a (0001)-oriented hexagonal TiNi<sub>3</sub> surface [No. 194] (spin-paired calculation) was studied in DFT-r2SCAN, where its work function equals 5.0 eV.
a (211)-oriented tetragonal HfTaNi surface [No. 127] (spin-paired calculation) was studied in DFT-r2SCAN, where its work function equals 4.2 eV.
Within DFT-r2SCAN, a (110)-oriented D03-ordered Fe<sub>3</sub>Co surface is found to have a work function of 4.9 eV.
a (111)-oriented cubic Sr<sub>2</sub>AlRhO<sub>6</sub> surface [No. 225] was studied in DFT-r2SCAN, where its work function equals 4.1 eV.
a (010)-oriented orthorhombic Co<sub>5</sub>Ni<sub>7</sub> surface [No. 65] was studied in DFT-r2SCAN, where its work function equals 4.6 eV.
a (11-22)-oriented hexagonal CrB<sub>2</sub> surface [No. 194] (spin-paired calculation) was studied in DFT-r2SCAN, where its work function equals 4.2 eV. Measurements on CrB2 (P6/mmm) find a work function of 3.2 eV (298 K).
a (110)-oriented tetragonal WMo<sub>2</sub>Tc<sub>3</sub>Al surface [No. 129] was studied in DFT-r2SCAN, where its work function equals 4.7 eV.
Within DFT-r2SCAN, a (11-20)-oriented trigonal TiFe<sub>4</sub>Co<sub>2</sub>Al<sub>2</sub>Si<sub>3</sub> surface [No. 164] (spin-paired calculation) is found to have a work function of 4.7 eV.
a (10-12)-oriented hexagonal Ta<sub>2</sub>CuZn<sub>3</sub> surface [No. 194] was studied in DFT-r2SCAN, where its work function equals 4.3 eV.
Within DFT-r2SCAN, a (100)-oriented cubic CuBe surface [No. 198] is found to have a work function of 4.6 eV.
The (01-12) surface of K2Mg2Zn15 [R-3m] was studied in DFT-r2SCAN, where its work function equals 3.1 eV.
a (010)-oriented orthorhombic La<sub>3</sub>Ni<sub>3</sub>Si<sub>7</sub> surface [No. 38] (spin-paired calculation) was studied in DFT-r2SCAN, where its work function equals 3.7 eV.
The (111) surface of TaZn3 [Pm-3m] was studied in DFT-r2SCAN, where its work function equals 4.4 eV.
Within DFT-r2SCAN, the (110) surface of TiFeCo2 [Fm-3m] is found to have a work function of 4.5 eV.
Within DFT-r2SCAN, a (100)-oriented tetragonal Pd<sub>3</sub>PtZn<sub>4</sub> surface [No. 139] is found to have a work function of 4.6 eV.
The (221) surface of L12 ScGa3 [Pm-3m] was studied in DFT-r2SCAN, where its work function equals 4.0 eV.
Within DFT-r2SCAN, a (010)-oriented orthorhombic Tc<sub>8</sub>RhGe surface [No. 38] is found to have a work function of 4.7 eV.
Within r2SCAN+rVV10, a (20-1)-oriented monoclinic Sr<sub>7</sub>Ge<sub>5</sub>N<sub>4</sub> surface [No. 11] is found to have a work function of 2.8 eV.
Within DFT-r2SCAN, a (01-11)-oriented O1-LiTiS<sub>2</sub> surface is found to have a work function of 3.7 eV.
Within DFT-r2SCAN, the (001) surface of Fe8Co3Au [P4/nmm] is found to have a work function of 4.8 eV.
Within DFT-r2SCAN, a (011)-oriented orthorhombic MgNbB<sub>4</sub> surface [No. 47] is found to have a work function of 3.8 eV.
a (10-10)-oriented trigonal LiRh<sub>2</sub>Ga<sub>3</sub> surface [No. 164] was studied in DFT-PBEsol, where its work function equals 3.5 eV.
Within DFT-r2SCAN, a (11-21)-oriented hexagonal ScCd<sub>2</sub> surface [No. 180] is found to have a work function of 4.0 eV.
Within r2SCAN+rVV10, the (012) surface of Pd2Pt [Immm] is found to have a work function of 5.3 eV.